WMn2GaB4 (space group Pmmm, orthorhombic)
functional: PBEsol
shear modulus (VRH average): 122.4 GPa
isotropic Young's modulus in the Voigt–Reuss–Hill (VRH) scheme: 315.1 GPa
ν_VRH: 0.287
longitudinal acoustic velocity (polycrystalline average): 6.623 km/s
S-wave velocity of the polycrystalline material: 3.620 km/s
θ_D from elastic constants: 577.0 K

TaTiW2 (space group P42/mmc, tetragonal)
functional: EAM (force field)
shear modulus (VRH average): 100.0 GPa
isotropic Young's modulus in the Voigt–Reuss–Hill (VRH) scheme: 260.3 GPa
highest Gamma-point phonon wavenumber of the calculated cell: 276.3 1/cm
ΔE relative to the Fm-3m configuration: -26.56 meV/atom
ν_VRH: 0.301
longitudinal acoustic velocity (polycrystalline average): 4.869 km/s

Co2Pd2Ni3 (space group Cm)
functional: MACE-MPA-0 (machine-learned potential)
shear modulus (VRH average): 87.13 GPa
isotropic Young's modulus in the Voigt–Reuss–Hill (VRH) scheme: 226.9 GPa
ν_VRH: 0.302
longitudinal acoustic velocity (polycrystalline average): 5.626 km/s
S-wave velocity of the polycrystalline material: 2.995 km/s
θ_D from elastic constants: 430.7 K

Sr4SeTe3 (space group Cmmm, orthorhombic)
functional: PET-MAD-S 1.6 (machine-learned potential)
shear modulus (VRH average): 23.48 GPa
isotropic Young's modulus in the Voigt–Reuss–Hill (VRH) scheme: 58.26 GPa
ν_VRH: 0.241
longitudinal acoustic velocity (polycrystalline average): 3.817 km/s
S-wave velocity of the polycrystalline material: 2.230 km/s
θ_D from elastic constants: 223.6 K

Ta2RuAl3 (space group P63/mmc, hexagonal)
functional: MACE-MPA-0 (machine-learned potential)
shear modulus (VRH average): 82.95 GPa
isotropic Young's modulus in the Voigt–Reuss–Hill (VRH) scheme: 216.0 GPa
single-crystal elastic constant C11: 278.8 GPa
single-crystal elastic constant C12: 132.6 GPa
single-crystal elastic constant C13: 129.8 GPa
single-crystal elastic constant C33: 293.3 GPa

Sr2LuFeO6 (space group Fm-3m, cubic)
functional: MACE-MPA-0 (machine-learned potential)
remark: not the ground state
shear modulus (VRH average): 62.70 GPa
isotropic Young's modulus in the Voigt–Reuss–Hill (VRH) scheme: 160.4 GPa
single-crystal elastic constant C11: 215.7 GPa
single-crystal elastic constant C12: 73.67 GPa
single-crystal elastic constant C44: 57.70 GPa
ν_VRH: 0.279

Mn2Co3Sn (space group Cmmm)
functional: PET-OMat-S (machine-learned potential)
shear modulus (VRH average): 86.14 GPa
isotropic Young's modulus in the Voigt–Reuss–Hill (VRH) scheme: 220.2 GPa
ν_VRH: 0.278
longitudinal acoustic velocity (polycrystalline average): 5.662 km/s
S-wave velocity of the polycrystalline material: 3.138 km/s
θ_D from elastic constants: 444.6 K

MgHg5SeTe5 (space group P3m1, trigonal)
functional: PET-OMat-S (machine-learned potential)
shear modulus (VRH average): 14.37 GPa
isotropic Young's modulus in the Voigt–Reuss–Hill (VRH) scheme: 37.58 GPa
single-crystal elastic constant C11: 55.84 GPa
single-crystal elastic constant C12: 21.86 GPa
single-crystal elastic constant C13: 19.45 GPa
single-crystal elastic constant C33: 59.58 GPa

Ga5Al3Te3Se5 (space group P3m1, trigonal)
functional: MACE-MPA-0+D3(BJ) (machine-learned potential)
shear modulus (VRH average): 18.33 GPa
isotropic Young's modulus in the Voigt–Reuss–Hill (VRH) scheme: 46.42 GPa
single-crystal elastic constant C11: 74.54 GPa
single-crystal elastic constant C12: 23.91 GPa
single-crystal elastic constant C13: 16.28 GPa
single-crystal elastic constant C33: 46.16 GPa

TaNbC2 (space group C2/m, monoclinic)
functional: PET-OMAD-S (machine-learned potential)
shear modulus (VRH average): 79.37 GPa
isotropic Young's modulus in the Voigt–Reuss–Hill (VRH) scheme: 214.4 GPa
ν_VRH: 0.351
longitudinal acoustic velocity (polycrystalline average): 6.011 km/s
S-wave velocity of the polycrystalline material: 2.881 km/s
θ_D from elastic constants: 410.9 K

Co3Ni2 (space group P4/mmm)
functional: MACE-MPA-0 (machine-learned potential)
shear modulus (VRH average): 113.5 GPa
isotropic Young's modulus in the Voigt–Reuss–Hill (VRH) scheme: 290.6 GPa
single-crystal elastic constant C11: 402.7 GPa
single-crystal elastic constant C12: 96.83 GPa
single-crystal elastic constant C13: 163.6 GPa
single-crystal elastic constant C33: 333.6 GPa

PdAg (space group Pmmn, orthorhombic)
functional: EAM (force field)
shear modulus (VRH average): 37.92 GPa
isotropic Young's modulus in the Voigt–Reuss–Hill (VRH) scheme: 104.1 GPa
ν_VRH: 0.373
longitudinal acoustic velocity (polycrystalline average): 4.073 km/s
S-wave velocity of the polycrystalline material: 1.833 km/s
θ_D from elastic constants: 245.5 K